We ran r²SCAN on TiO₂ (space group No. 136) (rutile-type structure, in tension along [001], other stresses relaxed) (remark: past the first instability in r2SCAN) and found that its length of the most stretched Ti–O bond at 30% tensile strain is 2.256 Å, its length of the most stretched Ti–O bond at 32.5% tensile strain is 2.287 Å, its length of the most stretched Ti–O bond at 35% tensile strain is 2.318 Å, its length of the most stretched Ti–O bond at 37.5% tensile strain is 2.350 Å, its length of the most stretched Ti–O bond at 40% tensile strain is 2.382 Å and its length of the most stretched Ti–O bond at 42.5% tensile strain is 2.415 Å.